Computed values

When the (100) face of cubic Ni3InN [Pm-3m, no. 221] (spin polarization neglected) is calculated with DFT-r2SCAN, the γ_surf is 1.28 J/m².